Within ωB97X-D3(BJ), gaseous GeMe3(O2CH) (name: (formato)trimethylgermane) is found to have a widest angle at germanium between Ge–C and Ge–O bonds of 150 ° and an O–Ge–O valence angle of 50 °.
gaseous GeMe3(OH) (name: hydroxytrimethylgermane) was studied in ωB97X-D3(BJ), where its widest angle at germanium between Ge–C and Ge–O bonds equals 109 °.